C1 Sc1 Y1 (space group R3); DFT-r2SCAN (remark: the magnetic order is undecided); largest local moment: 0.11 Bohr magnetons; magnetic polarization J: 0.09 T; abs((N_↑ − N_↓)/(N_↑ + N_↓)) at E_F: 21 %
Au3 Cu6 Ge1 (space group P21/m), (010)-oriented surface; DFT-r2SCAN; γ_surf: 1.04 J/m²
Co1 La1 Si2 (space group Cmcm), (110)-oriented surface; DFT-r2SCAN (remark: on (110), with the saddle 0.05 eV below the gas); dissociative adsorption barrier of gas-phase NH3 (r2SCAN): 0.00 eV
Fe11 Li7 O20 (space group C2/m); r2SCAN+U; volume: 9.7 Å3/atom
Cl2 Ge1 Si4 (space group P-3m1); r2SCAN+D4; computed band-gap energy: 0.80 eV
Cu1 La8 Ni3 O16 (space group C2/m); r2SCAN+U; modulus of rigidity (G): 54 GPa; elastic modulus: 144 GPa
ordered GeTe0.5Se0.5 (space group R3m); DFT-r2SCAN; volume: 27.4 Å3/atom
La2 N1 Sb1 (space group Cmcm); DFT-r2SCAN; magnetic moment: 0.00 Bohr magnetons per atom
Ba1 Ce2 Ir5 (space group R-3m); DFT-r2SCAN; volume: 25.9 Å3/atom
Ba2FeTiO6 (space group I4/mmm), ion: H, by: interstitial, directions: 3; r2SCAN (on a learned potential's structures, which DFT didn't relax again where its forces were small, with any size correction from that potential's own relaxations) (remark: here with no correction for the supercell's size); 3D percolation barrier for interstitial H migration: 0.52 eV
B2 Fe1 (space group R-3m); DFT-r2SCAN; magnetic moment: 0.00 Bohr magnetons per atom
Al2 O3 (space group P21/c); DFT-r2SCAN; mass density: 3.66 g cm⁻³; energy relative to competing phases: 36 meV per atom; cohesive energy: 6.41 eV/atom; vs measured: Al2 O3 (phase not stated): cohesive energy = 6.39 eV per atom; Al2 O3 (α (corundum), R-3c): density = 3.97 g/cm³ (298 K)